crystal; symmetry; system; method; net moment [μB/atom]
AgRu; R-3m; -; PBEsol; 0.00
V3RbO8; P21/m; -; PBE+U; 0.00
CrKS2; R-3m; moments aligned ferromagnetically; TPSS; 0.75
MnCdSe2; C2/m; -; PBEsol; 0.00